compound	system	functional	remark	Be 2s share of the extra electron's orbital in the relaxed anion [%]	share of the extra electron's orbital in the relaxed anion that lies outside the free atoms' occupied shells [%]	root-mean-square radius of the extra electron's orbital in the relaxed anion [Å]
gaseous BeF2	name: beryllium difluoride	ωB97M-V//ωB97X-D3(BJ)	the ion is at best metastable	48	44	3.0